Q: What does LAK on r2SCAN geometries give for an In atom (neighbours O at 2.14, 2.15, 2.16, 2.18, 2.20 and 2.33 Å; nearest metal Zn at 3.13 Å; 5.2 Å from the defect) at an O vacancy (charge +1; the missing O was bonded to 2 In and 2 Zn; nearest metals In at 2.0 Å, Zn at 2.0 Å, In at 2.5 Å, Zn at 2.7 Å and Zn at 3.1 Å) in a-In–Ga–Zn–O with cation ratio In:Ga:Zn = 5:1:6 (remark: a learned potential made the glass; it may ionize in a larger cell; this form is never the stable one in HSE06)?
A: The net s spin on the atom (in its PAW sphere) is 0.009 electrons, the net p spin on the atom (in its PAW sphere) is 0.005 electrons and the net d spin on the atom (in its PAW sphere) is 0.001 electrons.

Q: What does r2SCAN give for the (0001) intrinsic stacking fault with ...ABABCBCB... stacking in aluminum nitride (P6₃mc, no. 186) (hole concentration 10×10²⁰ cm⁻³) (remark: not checked against measurements)?
A: The fault energy is 107 mJ/m².

Q: What does r2SCAN ΔSCF give for a Zn atom (neighbours O at 1.85, 1.90 and 2.00 Å; nearest metal Zn at 3.00 Å; 2.04 Å from the defect) at an O vacancy (charge +2; the missing O was bonded to 1 Ga and 2 Zn; nearest metals Zn at 2.0 Å, Zn at 2.0 Å, Ga at 2.6 Å, Ga at 2.9 Å and In at 3.7 Å) in InGaZnO₄ in the amorphous phase (remark: not checked against measurements; a learned potential made the glass; includes a lasting rearrangement of the glass; without the cell's charged background, about 0.2 eV higher per unit of positive charge)?
A: The core-level Zn 2p binding-energy shift (relative to its element's mean in the defect-free film) is 0.92 eV.

Task: estimate the r2SCAN result for an In atom (neighbours O at 2.07, 2.09, 2.14, 2.15 and 2.46 Å; nearest metal In at 3.27 Å; 4.1 Å from the defect) at an O vacancy holding one H (charge 0; as H on metal; the missing O was bonded to 2 Ga and 1 Zn; nearest metals Zn at 2.1 Å, In at 2.1 Å, In at 2.5 Å, Ga at 3.2 Å and Ga at 3.6 Å) in a-In–Ga–Zn–O with cation ratio In:Ga:Zn = 2:3:1 (remark: not checked against measurements; a learned potential made the glass; this method's Ga and In couplings were 30 to 70% too small in two measured radicals; the isotropic part lacks core polarization; this form is never the stable one in HSE06).
Answer: isotropic ¹¹⁵In hyperfine coupling 98.3 MHz, principal ¹¹⁵In hyperfine value (smallest in size) 97.8 MHz, principal ¹¹⁵In hyperfine value (middle in size) 97.9 MHz and principal ¹¹⁵In hyperfine value (largest in size) 99.3 MHz

Q: What does ωB97M-V//r2SCAN+rVV10 give for the reaction Hf* + 4 F* + SiI4(g) → Hf vacancy + HfF3I(g) + SiFI3(g) at a top Hf atom (originally bonded to 5 F and 1 O) on amorphous HfO2 with 6.7 F per nm² (1.19 nm² cell) (remark: r2SCAN+rVV10 missed its lab check on which materials etch; one patch of a glass that a learned potential made; the surface is metastable, as it has a lower form)?
A: The overall reaction energy per atom removed is 4.23 eV.

Q: What does ωB97M-V/SMD//B3LYP-D4 give for the aqueous oxidation of the Ge-H bond of GeH(GeH3)2-H (a cluster model of germanium) by HO2⁻ (3 further explicit waters, etchant at 1 mol/L, one-step oxidation) (remark: this method missed its lab check)?
A: The Gibbs energy of the reactant complex relative to the separated reactants (25 °C) is 18.3 kJ/mol and the Gibbs energy of the product complex relative to the separated reactants (25 °C) is -331.3 kJ/mol.

Task: estimate the r2SCAN+rVV10 result for Cr adatom on a free-standing 1H-MoS₂ monolayer with a V_S2 column vacancy (top and bottom S of the same column missing) (in its adsorbed configuration).
Answer: Bader charge of Cr 0.76 e, Hirshfeld moment of Cr 4.18 μB, net spin moment 4 μB and shortest Cr-Mo distance 2.73 Å

Task: estimate the PBE0-D3(BJ)//ωB97X-D3(BJ) result for SiF₄ + N₂H₄ → SiF₃NHNH₂ + HF (gas-phase protonolysis).
Answer: reaction enthalpy at 298 K 63.5 kJ/mol

Q: What does r2SCAN ΔSCF on r2SCAN+rVV10 geometries give for a C atom (bonded to 3 H and C) of intact adsorbed EtOH on Ir(111), with a quarter layer of O in fcc hollows (2×2) (coverage 0.98 per nm²)?
A: The core-level C 1s binding energy (from the Fermi level, calibrated to one measured line) is 284.37 eV.

Q: What does r2SCAN+rVV10 give for the band of the Si-O stretch of OH bonded to Si (mixed with the motion of the slab's own bonds; one mode per cell) at the reacting site after the step O-H* + SiMe3Cl → O-SiMe2Cl* + CH4 on a-SiO₂ surface at a coverage of 4.1 OH/nm² (1.5 nm² surface cell) (remark: such values missed their lab check in r2SCAN+rVV10; one small patch, and a learned potential made the glass; the product may have lower forms; less sure, as it couples to atoms that were held)?
A: The harmonic wavenumber is 920 cm-1 and the harmonic wavenumber with D in place of H is 920 cm-1.

Task: estimate the binary-encounter-Bethe (BEB) theory on Hartree-Fock orbitals with an ωB97M-V threshold result for gaseous TaF4(SMe) (name: tetrafluoro(methanethiolato)tantalum) (remark: not checked against measurements; Hartree-Fock's electronic state may differ from DFT's).
Answer: peak total electron-impact ionization cross section 12.5 Å² and electron energy at the peak of the ionization cross section 96 eV

Task: estimate the harmonic transition-state theory on r2SCAN+rVV10//rev-vdW-DF2 result for the H-transfer step from adsorbed CH₂CN to the Ni(111) surface, CH₂CN* → CHCN* + H* (remark: the same calculation in rev-vdW-DF2 missed its lab check on barriers).
Answer: log10 of the forward rate constant in s⁻¹ (200 °C) 4.3, log10 of the forward rate constant in s⁻¹ (300 °C) 5.8, log10 of the forward rate constant in s⁻¹ (400 °C) 6.9 and log10 of the backward rate constant in s⁻¹ (300 °C, per site at unit coverages) 6.6

Q: What does B2GP-PLYP-D3(BJ)//ωB97X-D3(BJ) give for the loss of OH from AlH(OH) to give AlH in the gas phase (remark: not checked against measurements)?
A: The bond dissociation energy at 0 K is 4.06 eV.

Q: What does r2SCAN+rVV10 give for an isolated GaN(110) slab of 5 cation planes built from the B1 (Fm-3m) phase (unpassivated) (remark: not checked against measurements; it may have no barrier to the lower form; only metastable)?
A: The surface stress along the cell's 2.98 Å edge (positive if tensile) is -4.48 N/m, the surface stress perpendicular to the cell's 2.98 Å edge (positive if tensile) is 8.15 N/m and the magnitude of the shear surface stress along the cell's 2.98 Å edge is 0.04 N/m.

Task: estimate the RPBE on r2SCAN geometries result for Co diffusion via vacancies in zirconium nitride (Fm3̄m, no. 225) (on the N sublattice, in a pair with one N vacancy) (remark: not checked against measurements; activation energies built on it missed their lab check).
Answer: migration barrier (in all three dimensions) 2.68 eV and top of the highest hop in which the guest moves (above the lowest guest-vacancy pair) 2.23 eV

Q: What does HSE06 give for Br_O in rutile germanium dioxide?
A: The distance from the Br atom to its nearest neighbour, Ge (charge +1) is 2.24 Å and the displacement of the Br atom from the lattice site (charge +1) is 0.27 Å.

Task: estimate the HSE06 result for beta-AuCd (remark: not checked against measurements; the lattice has imaginary phonons at 295 K in one or more functionals).
Answer: ballistic conductance per area (across the (001) plane) 0.809 ×10¹⁵ S/m², ballistic conductance per area (across the (110) plane) 0.790 ×10¹⁵ S/m², ballistic conductance per area (across the (111) plane) 0.827 ×10¹⁵ S/m² and ballistic conductance per area (mean over all planes) 0.804 ×10¹⁵ S/m²

Q: What does scalar-relativistic PBE0 give for an isolated neutral He–Nb atom pair (lowest-lying state found, unrestricted orbitals) (remark: unlike r2SCAN's)?
A: The net number of unpaired spins (0.6 Å apart) is 1, the net number of unpaired spins (0.7 Å apart) is 1 and the net number of unpaired spins (0.8 Å apart) is 1.

Q: What does transition-state theory on optB88-vdW//r2SCAN+rVV10 give for the reaction MoO2Cl2 → MoO2Cl* + Cl* at a full inhibitor layer of C6H6 (bound by C6H6 → C6H5* + ½ H2; 2.6 per nm²) on bare Mo(110) slab (cell footprint 1.54 nm², gas pressure set to 10 Pa) (remark: not checked against measurements; from a constrained structure, not a true saddle; the inhibitors move aside, over an unknown barrier; the rate leaves out the wait in a deeper state, so may be far too fast; the top may be a constrained point on the way into the layer; with estimated vibrations)?
A: The log10 of the net rate per site in s⁻¹, ignoring competing reactions (250 °C) is 4.2, the log10 of the net rate per site in s⁻¹, ignoring competing reactions (400 °C) is 4.1 and the log10 of the net rate per site in s⁻¹, ignoring competing reactions (550 °C) is 2.5.

Q: What does ωB97M-V/SMD//B3LYP-D4 with no outer waters and a literature proton hydration energy give for the aqueous equilibrium HS⁻ ⇌ S²⁻ + H⁺ (ligand, in any protonation state: sulfide) (remark: this method missed its lab check; the method's mean absolute error on like measurements is 3.0 log units)?
A: The pKa at 25 °C is 39.9 and the standard Gibbs energy of reaction at 25 °C is 227.7 kJ/mol.

Q: What does scalar-relativistic LDA give for an isolated pair of neutral N and Ar atoms (lowest electronic state found, classical scattering by the repulsive part of the potential, by centre-of-mass energy) (remark: not checked against measurements)?
A: The momentum-transfer cross section (at 100 eV) is 2.03 Å², the momentum-transfer cross section (at 300 eV) is 1.16 Å², the momentum-transfer cross section (at 1000 eV) is 0.480 Å² and the momentum-transfer cross section (at 3000 eV) is 0.188 Å².

Q: What does rev-vdW-DF2 with HSE06 band edges give for Sn_Sc in scandium aluminum nitride (ScAl₇N₈) (Cm, no. 8) (ordered alloy, chemical potentials referenced to the elemental phases) (remark: not checked against measurements)?
A: The formation energy with Fermi level in mid gap is 3.76 eV and the most stable charge with Fermi level in mid gap is 1 e.

Q: What does r2SCAN + a Boltzmann size-effect model give for B2 TiRe (orientation-averaged, single crystal, diffuse surface scattering (p = 0)) (remark: not checked against measurements; its bulk resistivity comes from a calculation that missed its lab check)?
A: The square-wire resistivity at 295 K (5 nm wide) is 19.0 μΩ cm, the square-wire resistivity at 295 K (10 nm wide) is 12.7 μΩ cm, the square-wire resistivity at 295 K (20 nm wide) is 9.55 μΩ cm and the square-wire resistivity at 295 K (50 nm wide) is 7.68 μΩ cm.

Task: estimate the harmonic transition-state theory on rev-vdW-DF2 result for the step in which adsorbed CCCHO and adsorbed O react to give adsorbed CCCO and adsorbed OH on Rh(211) (remark: this method missed its lab check on barriers).
Answer: log10 of the forward rate constant in s⁻¹ (200 °C, per site at unit coverages) 1.6, log10 of the forward rate constant in s⁻¹ (300 °C, per site at unit coverages) 3.6, log10 of the forward rate constant in s⁻¹ (400 °C, per site at unit coverages) 5.0 and log10 of the backward rate constant in s⁻¹ (300 °C, per site at unit coverages) -1.5